Calculations on orthorhombic Al5As3S3 in Pmm2 with BSE on r²SCAN yield a S K-edge XLD of 0.21 Mb and an E_CBM − E_peak for the first S K-edge XANES peak (BSE) of -0.4 eV.

With BSE on r²SCAN, we obtain for alpha-cadmium sulfate in Pmn2_1 a S K-edge XLD of 0.64 Mb and an E_CBM − E_peak for the first S K-edge XANES peak (BSE) of -0.5 eV.